DFT results

NbLiO3 in C2/m was studied in revPBE, where its hole effective mass (harmonic mean over directions) equals 1.721 m_0.